DFT results

At the r2SCAN level, a neutral Au antisite on the Se site (next to 2 Cr and 1 Se) in AuCrSe4 (P2/m) (relative to the pure elements, supercell of 24 atoms) shows a defect formation energy of 1.35 eV.
At the rVV10 level, a neutral Se vacancy (site 1 of 3) in WMoSe3Te (P-6m2) (48-atom cell, from the pure elements) shows a defect formation energy of 3.05 eV.
According to HSE06, a neutral vacant Ge site (4-fold site) in PtLaGe2 (P21/m) (relative to the pure elements, supercell of 32 atoms) (remark: doubtful: it includes the strain energy of another functional's geometry) has a defect formation energy of 1.64 eV.
At the LDA level, a neutral H interstitial in HfSnO4 (Cmmm) (48-atom cell, from the pure elements) (remark: doubtful: it includes the strain energy of another functional's geometry) shows a defect formation energy of 0.76 eV.